First-principles data

rev-vdW-DF2 gives the band of the umbrella of CH3 bonded to Si (3 modes per cell) at the reacting site after the step Si-H* + SiMe3(NMe2) → Si-SiMe3* + HNMe2 on H-terminated Si(110) (one H per surface Si atom) (cell area 1.3 nm²) (remark: not checked against measurements; the product may have lower forms) an IR intensity per cell with the field normal to the surface of 3.8 km/mol.

PBEsol predicts that the band of the Si-O stretch of O bonded to Ga and Si (mixed with the scissor of SiH2 bonded to two O; one mode per cell) at the reacting site after the step O-SiH3* + H2O → O-SiH2(OH)* + H2 (earlier: SiH3(NiPr2) binds at O-H and loses NiPr2 as HNiPr2) on amorphous InGaZnO4 with a surface OH density of 6.9 nm⁻² (cell area 1.2 nm²) (remark: not checked against measurements; one small patch, and a learned potential made the glass; the product may have lower forms; rough, from few k-points) has an IR band intensity per simulation cell (sum over both field directions parallel to the surface) of 300 km/mol.

r²SCAN+rVV10 gives the band of the bend of OH bonded to Hf and Zr (the higher in wavenumber of 2 such; one mode per cell) at the reacting site after the step O-H* + HfCl4 → O-HfCl3* + HCl on ZrO2(-111) (monoclinic, hydroxylated, 4.5 bridging OH/nm²) (cell area 1.3 nm²) (remark: not checked against measurements; the product may have lower forms) an IR intensity per cell with the field normal to the surface of 55 km/mol.

r²SCAN+rVV10 predicts that the band of the free O-H stretch of hydrogen-bonded OH2 bonded to Mg (one mode per cell) at the reacting site before the step Mg-O-H* + HfCl4 → Mg-O-HfCl3* + HCl (earlier: MgCp2 binds at O-H and loses Cp as CpH, then H2O replaces the grafted group's Cp with OH, releasing CpH) on hydroxylated α-cristobalite SiO2(101) (single silanols, 4.9 OH/nm²) (cell area 1.6 nm²) (remark: not checked against measurements; other bonds also changed, which the equation doesn't show) has an IR intensity per cell with the field normal to the surface of 37 km/mol.

rev-vdW-DF2 gives the band of the O-H stretch of OH bonded to Al (the higher in wavenumber of 2 such; one mode per cell) at the reacting site before the step O-H* + HfCl4 → O-HfCl3* + HCl on amorphous Al2O3 with a surface OH density of 7.2 nm⁻² (cell area 1.1 nm²) (remark: not checked against measurements; one small patch, and a learned potential made the glass; other bonds also changed, which the equation doesn't show) an IR intensity per cell with the field normal to the surface of 5.3 km/mol.

r²SCAN+rVV10 predicts that the band of the bend of CH bonded to two C and Ru (mixed with the C-C stretch of CH bonded to two C and Ru; the 5th highest in wavenumber of 7 such; one mode per cell) at the reacting site after the step RuCp2 → Ru(C5H5)* + C5H5* on Ru(0001) with no preadsorbed species (cell area 1.0 nm²) (remark: not checked against measurements; the product may have lower forms) has an IR intensity per cell with the field normal to the surface of 0.0 km/mol.

r²SCAN+rVV10 predicts that the band of the symmetric Mo-C stretch of C bonded to three Mo, O and Ru (mixed with the skeletal bend at C bonded to three Mo, O and Ru; symmetric Ru-C stretch of C bonded to three Mo, O and Ru; the higher in wavenumber of 2 such; one mode per cell) at the reacting site after the step Ru(dmbd)(CO)3 → Ru(dmbd)(CO)2* + CO* (dmbd = 2,3-dimethylbutadiene) on bare Mo(110) (1.1 nm² cell) (remark: not checked against measurements; the product may have lower forms) has an IR intensity per cell with the field normal to the surface of 15 km/mol.

rev-vdW-DF2 predicts that the band of the symmetric N-H stretch of weakly hydrogen-bonded NH2 bonded to Si (5 modes per cell) at the reacting site before the step N-MoF5* + N2H4 → N-MoF4(NHNH2)* + HF (earlier: MoF6 binds at N-H and loses F as HF; one surface proton had also moved) on β-Si3N4(0001) with 6.0 NH2/nm² and 6.0 NH/nm² (cell area 1.5 nm²) (remark: not checked against measurements) has an IR intensity per cell with the field normal to the surface of 30 km/mol.

PBEsol predicts that the band of the antisymmetric deformation of CH3 bonded to C (mixed with the bend of CH bonded to two C and Ru; 2 modes per cell) at the reacting site after the step Ru(EtCp)2 → C14H17Ru* + H* (Ru(EtCp)2 dissociates at a C-H bond of an ethyl's CH3) on Ir(111) with no preadsorbed species (cell area 1.0 nm²) (remark: not checked against measurements; the product may have lower forms) has an IR intensity per cell with the field normal to the surface of 2.0 km/mol.

PBEsol gives the band of the Si-O stretch of O bonded to two Hf and Si (mixed with the symmetric N-C stretch of CH3 bonded to N; one mode per cell) at the reacting site after the step SiMe2(NMe2)2 → SiMe2(NMe2)* + NMe2* on clean monoclinic HfO2(-111) surface (cell area 1.3 nm²) (remark: not checked against measurements; the product may have lower forms; rough, from few k-points) an IR band intensity per simulation cell (sum over both field directions parallel to the surface) of 25 km/mol.

HSE06-D3(BJ) predicts that the band of the bend of NH bonded to three Al (the 4th highest in wavenumber of 4 such; one mode per cell) at the reacting site after the step N-H* + HfCl4 → N-HfCl3* + HCl on AlN(10-10) surface with each top-layer Al capped by one NH2 and each top-layer N by one H (cell area 0.9 nm²) (remark: not checked against measurements; this method's intensities are noisy here, and weak ones by twofold or more; the product may have lower forms) has an IR intensity per cell with the field normal to the surface of 2.7 km/mol.

r²SCAN+rVV10 predicts that the band of the O-H stretch of weakly hydrogen-bonded OH bonded to Ga (one mode per cell) at the reacting site after the step O-H* + SiMe3(NMe2) → O-SiMe3* + HNMe2 on GaAs(110), with one OH on each top Ga and one H on each top As (1.4 nm² cell) (remark: not checked against measurements; the product may have lower forms) has an IR intensity per cell with the field normal to the surface of 37 km/mol.

rev-vdW-DF2 gives the band of the bend of CH bonded to two C and Rh (mixed with the in-plane vibration of H bonded to three Rh; the 6th highest in wavenumber of 6 such; 5 modes per cell) at the reacting site before the step C5H5* + H* → CpH (earlier: CpH dissociates at a bond to H) on Rh(111) with no preadsorbed species (cell area 1.0 nm²) (remark: not checked against measurements) an IR intensity per cell with the field normal to the surface of 19 km/mol.

rev-vdW-DF2 predicts that the band of the bend of OH bonded to two La (mixed with the bend of OH bonded to three La; the 2nd highest in wavenumber of 3 such; one mode per cell) at the reacting site before the step O-H* + HfCl4 → O-HfCl3* + HCl on hydroxylated (0001) surface of hexagonal La2O3 with 10.0 OH groups per square nanometer (cell area 1.2 nm²) (remark: not checked against measurements; one of several forms of this termination) has an IR intensity per cell with the field normal to the surface of 33 km/mol.

PBEsol gives the band of the scissor of CH2 bonded to C and N (mixed with the antisymmetric deformation of CH3 bonded to C; antisymmetric deformation of CH3 bonded to N; 3 modes per cell) at the reacting site after the step O-H* + Hf(NEtMe)4 → O-Hf(NEtMe)3* + HNEtMe on Ge(100)-(2×1), with one OH and one H on each dimer, and every OH on the same side of the row (1.3 nm² cell) (remark: not checked against measurements; the product may have lower forms) an IR intensity per cell with the field normal to the surface of 0.4 km/mol.